First-principles data

Compound	Symmetry	Method	Remark	Bulk modulus [GPa]	measured
Ba2FeNbO6	P4/mmm, tetragonal	PBEsol	not the ground state	139	-
CuZnSi2O6	R3, rhombohedral	SevenNet-l3i5 (machine-learned potential)	-	177	-
Al	Fm-3m	vdW-DF-C09	-	79	bulk modulus 75 GPa (pure, soft)
MgAg2SiSe4	I-4	MACE-MPA-0 (machine-learned potential)	-	47	-
TaNb2AsP2	Cm, monoclinic	PET-OMat-S (machine-learned potential)	-	183	-
Na4SrSe2I2	P4/mmm	PET-OMat-S (machine-learned potential)	-	17	-
GaAl4P5	Imm2	MACE-MPA-0+D3(BJ) (machine-learned potential)	-	98	-
ZrPCl	P3m1, trigonal	PET-OMAD-S+D3(BJ) (machine-learned potential)	-	37	-
RuPd2Ni3Si3	Amm2, orthorhombic	SevenNet-l3i5 (machine-learned potential)	-	200	-
fcc Ag	-	PBEsol	-	119	bulk modulus 103.6 GPa (single crystal, from (C11+2C12)/3, ultrasonic)
Cs	Im-3m	PBEsol	-	2	bulk modulus 2 GPa (measurement temperature between 1 and 300 K)
YScGa2N4	P2/m	PET-OMat-S (machine-learned potential)	-	176	-